Computed values

Calculations on H interstitial close to the Ge(111)/GeO2 interface (2.2 Å inside a-GeO2 from interface 1, O coordination number 1 (q = +1) and 1 (q = -1)) with HSE (remark: one site in one model; one charge is only metastable; the H stays a proton, with its electrons on the stack's own atoms; this method missed its lab check) yield an ε_vert(0→+1) − E_V(Ge) of 0.16 eV, a lattice relaxation energy following the vertical 0 → +1 transition of 0.62 eV and a mass-weighted structural difference between the equilibrium geometries in charge states +1 and 0 of 11.4 amu^½ Å.